Calculated properties

Crystal & Space group & Functional & Result \\
\hline
SrCr(PO4)2 & P-1, #2 & r2SCAN+U shifted to the HSE06 gap & calculated blueshift of the absorption onset from the bandgap 0.05 eV; photon energy at which the direct absorption coefficient reaches 10 μm⁻¹ 2.52 eV; linear absorption coefficient (direct transitions, 589 nm) 5.0 per μm; photovoltaic efficiency limit of a 0.5 μm film from direct optical transitions 25.8 % \\
FrTa(AsO4)2 & C2/m & DFT (r2SCAN) & effective electron mass in the b direction 0.63 m_e; m_e* along a 0.92 m_e \\
ZnSb2F8 & C2/m, #12 & r2SCAN+SOC & band gap E_g including spin-orbit coupling (r2SCAN) 4.79 eV \\
Sc3Cu4Ga7 & C2/m, #12 & DFT (r2SCAN) & shortest Cu–Ga bond length 2.35 angstrom; minimum Cu–Cu interatomic distance 2.50 angstrom; minimum Ga–Ga interatomic distance 2.53 angstrom; shortest Sc–Cu bond length 2.87 angstrom; shortest Sc–Ga bond length 2.90 angstrom \\
Sr2CaPt4Sn3 & P-4m2 & DFT (r2SCAN) & V/N 23.9 Å3/atom \\
LaNiRh2 & R-3m, #166 & DFT (r2SCAN) & L* value 82; CIE a* 2; CIE 1976 b* coordinate 4; colour coordinate C* (CIELAB) 4 \\
MnCmGeO5 & P-1, #2 & r2SCAN+U & energy above the convex hull 0.0 meV per atom; density ρ 7.66 g/cm³; M_tot 3 μB per formula unit; formation energy with SOC -2.540 eV per atom \\
Y2Au5Zn5 & Pmmm, #47 & DFT (r2SCAN) & second-order elastic constant C11 199 GPa; second-order elastic constant C12 76.9 GPa; second-order elastic constant C13 91.2 GPa; second-order elastic constant C22 172 GPa; second-order elastic constant C23 85.0 GPa; second-order elastic constant C33 166 GPa \\